{"compound": "beta-SiC", "system": "Ag-for-Si substitution (Ag_Si), 3C polytype, charge -2, spin 1/2, about C3v symmetry, nucleus: C with 3 Si at 1.80 to 1.81 Å and 1 Ag at 2.15 Å, 3.51 Å from the atom with the most spin, mean of 3 alike", "method": "DD-PBE0 on HSE06 geometries", "isotropic ¹³C hyperfine coupling constant [MHz]": 3.71, "¹³C anisotropic hyperfine parameter b (A∥ = a + 2b) [MHz]": 5.23, "spin-up minus spin-down electron count in the atom's Voronoi cell [electrons]": 0.053}
{"compound": "cubic diamond (C)", "system": "Si-C pair (Si_C–C_i), charge +1, spin 1/2, about Cs symmetry, nucleus: C with 3 C at 1.40 to 1.49 Å and 1 Si at 1.78 Å, 2.12 Å from the atom with the most spin", "method": "DFT-HSE06", "isotropic ¹³C hyperfine coupling constant [MHz]": 95.8, "¹³C anisotropic hyperfine parameter b (A∥ = a + 2b) [MHz]": 11.6, "spin-up minus spin-down electron count in the atom's Voronoi cell [electrons]": 0.094, "site-projected net spin of s character (PAW sphere) [electrons]": 0.014, "net p-electron spin within the atom's projector augmented-wave sphere [electrons]": 0.060}